Calculated properties

Task: estimate the PBEsol result for a dilute Ta solute in Y3Ge5 (Fdd2).
Answer: dilute heat of solution of Ta 0.51 eV, dissolution energy of tantalum at saturation 1.43 eV and ΔV per Ta atom -14.4 Å^3

Task: estimate the r2SCAN result for a dilute Ta solute in NbRe (Cmmm).
Answer: dilute heat of solution of Ta -0.56 eV, dissolution energy of tantalum at saturation 1.16 eV and ΔV per Ta atom 3.1 Å^3

Task: estimate the r2SCAN result for a dilute Ta impurity in B1 Cr2 (I4/mcm, #140).
Answer: dilute heat of solution of Ta 0.31 eV, dissolution energy of tantalum at saturation 1.34 eV and ΔV per Ta atom 7.4 Å^3

Q: What does r2SCAN give for a dilute Ta impurity in α-Nb₂C (Pnma, #62)?
A: The dilute heat of solution of Ta is -0.48 eV, the dissolution energy of tantalum at saturation is -0.03 eV and the ΔV per Ta atom is -0.4 Å^3.

Q: What does r2SCAN give for a dilute Ta solute in Nb3AlC2 (P63/mmc)?
A: The dilute heat of solution of Ta is -0.59 eV, the dissolution energy of tantalum at saturation is -0.05 eV and the ΔV per Ta atom is -0.3 Å^3.